DFT results

1. Ni4MnCu3 (Fmm2): LDA (remark: doubtful: it includes the strain energy of another functional's geometry) ΔH_mix relative to NiCu (Pmmn) and NiMn (Pmmn) 56.58 meV/atom